DFT results

r²SCAN predicts that TaSc$_{3}$N$_{4}$ [Pm$\bar{3}$m] has a ΔE$_{f}$ of -1.98 eV per atom.

r²SCAN predicts that SrAg2SiS4 [I222] has a ΔE$_{f}$ of -1.02 eV per atom.

r2SCAN+rVV10 predicts that a (01$\bar{1}$3)-oriented Sc$_{3}$C surface [P$\bar{3}$m1] has a workfunction of 3.14 eV.

r²SCAN gives a (10$\bar{1}$)-oriented NbSc$_{5}$N$_{6}$ surface [C2/m] a surface energy of 1.43 J m-2.

r²SCAN gives L12 AlZr$_{3}$ a net magnetization of 0.00 μB/atom.

HSE gives low-temperature tetragonal NiLa$_{2}$O$_{4}$ a ΔE$_{f}$ of -2.92 eV per atom.

r²SCAN predicts that Ba2GaAl [Cmcm] has a net magnetization of 0.00 μB/atom.

HSE gives MnGe$_{2}$Se$_{4}$ [C2/m] a calculated lowest direct bandgap of 1.29 eV.

r²SCAN gives Mg2Ni4C [I4/mmm] a ΔE$_{f}$ of 0.07 eV per atom.

r²SCAN predicts that Hf$_{5}$Si$_{4}$C [P4$_{1}$2$_{1}$2] (without spin polarization) has a D$_{calc}$ of 9.88 g/cc, a cohesive energy of 6.41 eV per atom and a DOS(E$_{F}$) of 0.258 per eV per atom.

r²SCAN predicts that InNi$_{2}$Th [Fm$\bar{3}$m] has a ΔE$_{f}$ of -0.32 eV per atom.

r²SCAN predicts that SrIrO4 [C2/c] has a ΔE$_{f}$ of -1.61 eV per atom.

HSE predicts that LuOI [P4/nmm] has a calculated energy gap of 4.22 eV.

r2SCAN+rVV10 gives CrB-type AlHf a D$_{calc}$ of 9.15 g/cc, an E$_{hull}$ (compound itself excluded from the hull) of 22 meV per atom, a cohesive energy of 5.67 eV per atom and a DOS(E$_{F}$) of 0.50 per eV per atom. In experiments on AlHf (Cmcm), the density is 8.97 g/cm³ (Bf type, powder, directly measured density).

r2SCAN+rVV10 predicts that Ca$_{6}$N$_{2}$Te$_{3}$ [R$\bar{3}$c] has a calculated energy gap of 2.37 eV.

r2SCAN, against HSE06's band edges predicts that the $\mathrm{N_{i}}$ defect in chalcopyrite InCuSe$_{2}$ [I$\bar{4}$2d] has a donor CTL below the CB minimum of 0.32 eV and an ionization energy of the deepest defect level, measured from the nearer band edge of 0.32 eV.